HSE06 on r2SCAN geometries run on low-density non-crystalline InGaZnO4 (mass density 5.53 g/cm³), O atom (neighbours Ga at 1.84 Å (which has 4 O), In at 2.10 Å (4 O), In at 2.14 Å (4 O); 3.48 Å from the defect) at an O vacancy (charge 0; the missing O was bonded to 3 In and 1 Zn; nearest metals In at 1.7 Å, Zn at 2.0 Å, In at 2.5 Å, In at 2.9 Å and In at 2.9 Å) (remark: such values missed their lab check; a learned potential made the glass) finished: ¹⁷O C_Q = 5.78 MHz, electric field gradient asymmetry parameter = 0.24